DFT-r2SCAN gives Ac2O3 (space group P-3m1) (remark: without LO-TO splitting) a highest zone-center phonon frequency of 420 cm-1. DFT-r2SCAN gives monoclinic HfW2O8 (space group C2/m, No. 12) (remark: relaxed again to a c axis 8% longer than its try's; without LO-TO splitting) a highest zone-center phonon frequency of 1034 cm-1. DFT-r2SCAN gives trigonal Ca24Ru5VO36 (space group P-3, No. 147) (remark: without LO-TO splitting) a highest zone-center phonon frequency of 644 cm-1. DFT-r2SCAN gives triclinic Hf3SnO8 (space group P1, No. 1) (remark: without LO-TO splitting) a highest zone-center phonon frequency of 770 cm-1. DFT-r2SCAN predicts that triclinic Ca2Bi2O5 (space group P-1, No. 2) (remark: without LO-TO splitting) has a highest zone-center phonon frequency of 640 cm-1. DFT-HSE06 gives monoclinic U2V2O11 (space group P2_1/c, No. 14) (remark: without LO-TO splitting) a highest zone-center phonon frequency of 1039 cm-1. DFT-HSE06 gives La2TiO5 (space group Pnma) (remark: without LO-TO splitting) a highest zone-center phonon frequency of 849 cm-1. DFT-r2SCAN predicts that orthorhombic ordered Hf0.5Ti0.5O2 (space group P2_12_12, No. 18) (remark: without LO-TO splitting) has a highest zone-center phonon frequency of 800 cm-1.